Computed values

At the TASK level, K3PbSe3 (C2/m, no. 12) (remark: doubtful) shows a hole effective mass mh* harmonically averaged over directions of 0.714 mₑ.
At the HSE06 level, Sc6N3SO2 (C2/m, no. 12) shows a volume per atom of 12.2 Å³/atom.
At the AFQMC level, RbAgBr2 (R-3m) shows an E_coh of 2.805 eV atom⁻¹.
At the HSE06 level, RuPdSi2 (Fm-3m, no. 225) (fixed RuPdGa2 cell) shows an electronic DOS in a window of about ±0.2 eV centered on the Fermi energy of 0.717 states/eV per atom and a Fermi velocity averaged over the Fermi surface of 4.709 10⁵ m/s.
According to HSE06, Sr2CN2F2 (P-3m1) has a lowest ω_opt(Γ) (< 0 if imaginary) of 72.13 cm-1.
At the r²SCAN level, SrZnCl4 (I4_1/a, no. 88) shows a computed band gap of 5.18 eV.
At the HSEsol level, cubic perovskite BaNbO3 (Pm-3m, no. 221) shows an electronic DOS in a window of about ±0.2 eV centered on the Fermi energy of 0.175 states/eV per atom.
According to HSE06, VSnO2 (R-3m, no. 166) has a lowest ω_opt(Γ) (< 0 if imaginary) of 59.30 cm-1.